DFT results

HSEsol gives Ti<sub>4</sub>AsInN<sub>2</sub> (space group #187) a density of states within about 0.2 eV of the Fermi level of 0.355 states/eV per atom.
LAK gives CdSiN<sub>2</sub> (space group #119) (at the lattice parameters of CdCN<sub>2</sub>) a density of states within about 0.2 eV of the Fermi level of 0.039 states/eV per atom.
HSE06 predicts that Y<sub>2</sub>Sc<sub>2</sub>CAs<sub>2</sub> (space group #139) (at the lattice parameters of Y<sub>2</sub>Sc<sub>2</sub>CSb<sub>2</sub>) has a density of states within about 0.2 eV of the Fermi level of 0.791 states/eV per atom.
TM predicts that CaFe2Al3 (space group P4/mmm) (on the lattice of CaRu2Al3) has a density of states within about 0.2 eV of the Fermi level of 0.588 states/eV per atom, a spin polarisation near the Fermi level of -14.77 % and a largest spin moment on one atom of 1.861 μB.